We ran ωB97M-V/C-PCM//B3LYP-D4 on the aqueous reaction CH3C(O)OOH + H14OSi9 (SMILES O[Si]12[SiH2][SiH]3[SiH2][SiH]([SiH2][SiH]1[SiH2]3)[SiH2]2) → CH3COOH + H14O2Si9 (SMILES O[Si]12O[SiH2][SiH]3[SiH2][SiH]([SiH2][SiH]1[SiH2]3)[SiH2]2) (undissociated solutes at 1 mol L⁻¹ in pure water, no explicit solvent molecules) (remark: checked against only a few measurements) and found that its reaction free energy at 25 °C is -511.6 kJ mol⁻¹.

When the aqueous equilibrium [Sn(NH3)2(H2O)2]²⁺ + NH3 ⇌ [Sn(NH3)3(H2O)2]²⁺ is calculated with ωB97M-V/SMD//B3LYP-D4 with 12 explicit outer waters plus a DLPNO-CCSD(T) correction found without them (remark: the same calculation in ωB97M-V/SMD missed its lab check; the method's mean absolute error on like measurements is 2.3 log units), the base-10 logarithm of the binding constant K at 25 °C is 1.9.

When the aqueous cleavage of the Si-O bond of Si(OSi(OH)3)2(OH)-OSi(OH)3 (a cluster model of SiO2) by OH⁻ (3 further explicit waters, etchant at 1 mol/L, associative path) is calculated with ωB97M-V/SMD//B3LYP-D4 (remark: this method missed its lab check; the change with temperature is unreliable), the Δ‡G at 80 °C (greatest increase from the reactants or any preceding local minimum) is 63.8 kJ mol⁻¹ and the log10 of the reaction rate per bond in 1/s from the Eyring equation at 80 °C with 1 M etchant is 3.4.

When HfO₂ in the polar orthorhombic phase (space group Pca2_1, No. 29) with uncompensated V_O on 3.12% of O sites (Hf₃₂O₆₂ cell at zero stress, coherent polarization reversal via the tetragonal structure) is calculated with r²SCAN+rVV10, the saddle-point volume per cation site is 33.04 Å³ and the calculated bandgap (at the transition state) is 1.70 eV.

We ran scalar-relativistic r²SCAN on an isolated pair of neutral Cs and Re atoms (lowest electronic state found, head-on collision, by centre-of-mass energy) (remark: not checked against measurements; lacks spin-orbit coupling, which matters here) and found that its classical turning point at 1 eV is 2.333 Å, its classical turning point at 3 eV is 2.099 Å, its classical turning point at 10 eV is 1.822 Å, its classical turning point at 30 eV is 1.570 Å and its classical turning point at 100 eV is 1.278 Å.

We ran LAK + Boltzmann transport with a constant mean free path on HfAg (P4/nmm) (r2SCAN structure) (remark: not checked against measurements) and found that its relative resistivity change in a transverse magnetic field (orbital effect, averaged over three axes, B times mean free path of 100 T nm) is 0.79 %, its relative resistivity change in a transverse magnetic field (orbital effect, averaged over three axes, B times mean free path of 1000 T nm) is 24 %, its orbital Δρ∥/ρ0 averaged over three axes at Bℓ = 100 T·nm is 0.32 % and its orbital Δρ∥/ρ0 averaged over three axes at Bℓ = 1000 T·nm is 8.6 %.

We ran B2GP-PLYP-D3(BJ)//ωB97X-D3(BJ) on the gas-phase dissociative electron attachment e⁻ + BHF → BF + H⁻ (remark: not checked against measurements) and found that its Eth (thermochemical, 0 K) is 1.61 eV.

When a Si atom (bonded to 3 O at 1.58 to 1.65 Å and 1 Si at 2.30 Å; 1.6 Å from the defect's centre; 2.1 Å into the amorphous SiO2 from the interface) at an O vacancy (charge 0; 3.5 Å into the amorphous SiO2 from the interface) in a stack of monoclinic HfO2(001) on amorphous SiO2 is calculated with r²SCAN ΔSCF on HSE06 geometries (remark: atoms' shifts narrowly missed their lab check; one small model of the interface; the frozen core made Si's shifts 12% too large in test molecules), the Si 2p CLS vs. mean BE inside defect-free a-SiO₂ is -1.56 eV.

We ran harmonic transition-state theory on RPBE//rev-vdW-DF2 on the reaction Ru(Me-amd)2(CO)2* → Ru(CH3NC(CH3)NCH2)(Me-amd)(CO)2* + H* on Ru(0001) precovered with 5.0 O per nm² (1.59 nm² cell, Me-amd: N,N'-dimethylacetamidinate) (remark: may be too fast, as any rise to the separated fragments isn't counted; the reactant is unbound in this method, so this means little) and found that its 200 °C forward rate constant, log10(k/s⁻¹) is 6.5, its 300 °C forward rate constant, log10(k/s⁻¹) is 7.7 and its 400 °C forward rate constant, log10(k/s⁻¹) is 8.5.

We ran r2SCAN on an In atom (bonded to 4 O; to 6 O without the defect; 3.71 Å from the defect) at interstitial H (charge +1; as a hydroxyl; nearest metals Zn at 2.6 Å, Zn at 2.6 Å, Zn at 2.7 Å, In at 2.9 Å and Ga at 3.1 Å) in melt-quenched amorphous InGaZnO₄ (quench rate 270 K/ps) (remark: not checked against measurements; a learned potential made the glass; without the cell's charged background, about 0.2 eV higher per unit of positive charge; with the core hole its sign may differ) and found that its initial-state contribution to the In 1s binding energy shift from the average over In atoms in the defect-free film is 0.30 eV and its In 1s BE shift (initial state only, same atom, defective minus pristine) is 0.10 eV.

We ran PBE0-D3(BJ) on the gas-phase reaction Zr(NMe2)3(OMe) → Zr(NMe2)2(OMe) + NMe2 (remark: not checked against measurements) and found that its DH_298 (bond dissociation enthalpy) is 348.0 kJ mol⁻¹ and its ΔS(298 K, 1 bar) for the reaction is 189 J/(mol K).

We ran LDA on Nb-doped m-ZrO₂ (space group P21/c), 12.5% Nb and 3.12% charge-compensating vacancies on the cation sites (0 GPa, Zr₂₇Nb₄O₆₄ quasirandom supercell, single configuration) and found that its mean static relative permittivity at constant strain is 20.5, its smallest eigenvalue of the static εr tensor at zero strain change is 16.8, its intermediate principal component of the static permittivity tensor (clamped) is 21.5 and its highest principal static k value at fixed strain is 23.2.

When electron-impact ion-pair formation from gas-phase SiH₃(NCO) giving SiH₂(NCO)⁺ and H⁻ is calculated with ωB97M-V//ωB97X-D3(BJ) (remark: not checked against measurements), the Eth (thermochemical, 0 K) is 10.61 eV.

We ran scalar-relativistic PBE0 on an isolated Ga⁰–Rb⁰ atom pair (lowest electronic state found, relative to the separated-atom limit) (remark: not checked against measurements) and found that its interatomic potential at 0.25 Å is 11594.0 eV, its interatomic potential at 0.3 Å is 7480.2 eV, its interatomic potential at 0.35 Å is 4997.9 eV, its interatomic potential at 0.4 Å is 3496.3 eV, its interatomic potential at 0.45 Å is 2495.9 eV and its interatomic potential at 0.5 Å is 1823.6 eV.

We ran HSE06+rVV10 on r²SCAN+rVV10 geometries on one Y atom on free-standing monolayer h-BN with a single B vacancy whose 3 rim atoms are replaced by O (remark: not checked against measurements) and found that its ΔE‡ for passage through the sheet, relative to the landing site is 2.50 eV.

We ran r2SCAN on Rh_i in amorphous ZrB₂ (seeded in the largest open-volume sites and relaxed, site-averaged) (remark: a learned potential made the glass) and found that its Rh Bader charge at the local minimum is -0.93 e, its Bader atomic volume of Rh in the relaxed resting position is 17.4 Å³, its magnetic moment of Rh at rest (not at a saddle point) is 0.0 μ_B and its nearest-neighbor distance of Rh in the relaxed structure is 2.09 Å.